Simulation summary

RbLiPdF6 [P312] was studied in PBEsol, where its bulk modulus equals 27 GPa.
Within PBEsol, the neutral point defect Znᵢ in Zn₄SSe₃ [No. 215] (32-atom supercell, elemental reference states) is found to have a defect formation energy of 3.02 eV.
Within PBEsol, a Co₂Si₃(0001) slab [No. 164] (13.9 Å slab) is found to have a density of states within about 0.2 eV of the Fermi level of 0.402 states/eV per atom, a spin polarisation near the Fermi level of 18.92 % and a largest spin moment on one atom of 0.369 μB.
The (10-10) surface of ScPt3Al2 [P63/mmc] (11.1 Å film) was studied in PBEsol, where its surface energy equals 2.11 J/m².